DFT results

Cs$_{2}$KMoBr$_{4}$F$_{2}$ in I4/mmm, #139 / HSEsol / electron effective mass 1.58 m₀
ordered Sr$_{0.5}$Ca$_{0.5}$Al$_{2}$O$_{4}$ in Pm, #6 / vdW-DF / electron effective mass 0.42 m₀
Zn2SiO4 in I-42m / r2SCAN / electron effective mass 0.37 m₀
Sc$_{2}$GeMoO$_{8}$ in I-4, #82 / HSE06 / electron effective mass 2.29 m₀
ordered Zn$_{0.5}$Cd$_{0.5}$Sb$_{2}$ in Pc, #7 / LDA / electron effective mass 0.10 m₀
Li$_{3}$Ta$_{2}$BiO$_{9}$ in P-3m1, #164 / PBEsol / electron effective mass 0.53 m₀
La2Au2S5O in P1 / PBEsol / electron effective mass 0.52 m₀
Li2MgZnAs2 in P-4m2 / LMBJ / electron effective mass 0.74 m₀
Ra$_{2}$SO in Imm2, #44 / PBEsol / electron effective mass 0.25 m₀
NbGaBr$_{6}$ in R-3, #148 / PBEsol / electron effective mass 0.31 m₀
ordered Sn$_{0.5}$Si$_{0.5}$O$_{2}$ in C222$_{1}$, #20 / LAK / electron effective mass 0.51 m₀
Al4NAs2Sb in I-4 / r2SCAN / electron effective mass 0.16 m₀
RaPbTeO6 in P312 / LDA / electron effective mass 0.38 m₀
GaAl4N5 in I-4 / r2SCAN (remark: doubtful) / electron effective mass 0.38 m₀
Na$_{2}$CdBr$_{4}$ in Cmmm, #65 / r2SCAN / electron effective mass 0.39 m₀
ordered Ba$_{0.5}$Sr$_{0.5}$ZnOS in P3m1, #156 / PBEsol / electron effective mass 0.25 m₀
Ca$_{3}$SSe$_{2}$ in Immm, #71 / r2SCAN (remark: doubtful) / electron effective mass 0.41 m₀
WMo2S2Se4 in Cm / GFN1-xTB (tight binding) (remark: doubtful) / electron effective mass 1.10 m₀
ordered Mg$_{0.5}$Cd$_{0.25}$Zn$_{0.25}$Se in P-42m, #111 / r2SCAN+D3(BJ)-ATM / electron effective mass 0.17 m₀
KAgZn$_{3}$SO$_{3}$ in Cm, #8 / SOGGA / electron effective mass 0.21 m₀
K2RbOCl in No. 127 / v2-sregTM / electron effective mass 0.39 m₀
Sc$_{2}$CS in R3m, #160 / r2SCAN / electron effective mass 0.32 m₀
LaYMo$_{2}$N$_{6}$ in Pm, #6 / PBEsol / electron effective mass 0.81 m₀
LiTlGeF6 in P312 / r2SCAN+rVV10 / electron effective mass 0.85 m₀